Compound	Space group	Case	Method	Remark	Effective mass of electrons [m0]
BaBiCsHg	F-43m, no. 216	-	GGA-PBEsol	-	0.15
Al3As7Ga4	R3, no. 146	at 6 GPa	SOGGA	-	0.31
LaSF	P4/nmm	-0.5% biaxial strain in the (001) plane	mBJ	-	0.79
MgLi2SnS4	P-42m	-	rSCAN	doubtful	0.32
Al4BGaP6	Cm, no. 8	-	r²SCAN	-	0.36
C6CoCs2N6Na	Fm-3m, no. 225	-	GLLB-SC	-	6.61
Ca2Nb2O7 (calcium pyroniobate)	C2/m, no. 12	+1% biaxial strain in the (001) plane	GGA-PBEsol	doubtful	2.20
C7H5BrSe2	P21	-	r2SCAN+D3(BJ)	doubtful	2.38
Li3GaN2 (lithium gallium nitride)	Ia-3, no. 206	-3% biaxial strain in the (110) plane, other dimensions held	HSE	-	0.37
tialite (aluminium titanate)	-	-1% uniaxial strain along [001]	vdW-DF2	-	2.60
Bi2GaSbTe6	P1, no. 1	-	HSE	doubtful	0.28
Mg2STe	I-42d	-	DFT-LDA	-	0.19
Li3SbO4 (lithium orthoantimonate)	C2/m, no. 12	-	r²SCAN	-	0.47
ordered Mo0.75W0.25O3	Cm, no. 8	+3% biaxial strain in the (001) plane, other dimensions held	rev-vdW-DF2	doubtful	1.22
CdIn4P4S	R3m, no. 160	+2% biaxial strain in the (0001) plane	GGA-PBEsol	-	0.04
Ca4GeSe6Sn	C2/m, no. 12	-	revTPSS	doubtful	0.16
CaZrO3	P4/mbm	-	GGA-PBEsol	-	0.54
InGeS3	P-31m	-	vdW-DF3-opt2	-	0.16
monoclinic benzene (C6H6)	P21/c, no. 14	-	rev-vdW-DF2	-	1.48
wurtzite magnesium telluride	P63mc, no. 186	-	GGA-PBEsol	-	0.17
Na3Mn2BiO6	C2	+1.5% biaxial strain in the (001) plane	GGA-PBEsol	-	1.49
Cd5Hg3S7Se	P3m1, no. 156	on the lattice of Hg3Zn5S7Se	DFT-LDA	-	0.07
C4H6N2O4	P-1, no. 2	at 3 GPa	HSE06+D3(BJ)	-	3.53
CaWO4	I41/a	+3% biaxial strain in the (100) plane	r²SCAN	-	3.00
CaMgP4Pb2	I-4, no. 82	-	HSE	-	0.16
BaO9Sr2Ti3	P-3m1, no. 164	+1.6% biaxial strain in the (0001) plane	GGA-PBEsol	-	0.56
GaS (gallium(II) sulfide)	Pnnm, no. 58	-	TASK	-	0.46
Br (bromine)	Cmce, no. 64	at 1 GPa	DFT-LDA	-	0.77
ScNbO4 (scandium niobate)	Cmmm, no. 65	-	GGA-PBEsol	-	0.82
HfSe4Sr2	P21/m, no. 11	-	r²SCAN	-	0.63
C16H11N3	P-1	-	DFT-LDA	-	5.72
BBaGaO4	Pnma, no. 62	on the lattice of PbGaBO4	TASK	-	0.67